Calculated properties

| formula | space group | theory | result |
|---|---|---|---|
| CaGa6 | P4/mmm | r2SCAN | net moment 0.00 μB/atom |
| scheelite-type BaWO4 | I41/a | GW (G₀W₀@r2SCAN) | calculated band gap 7.36 eV |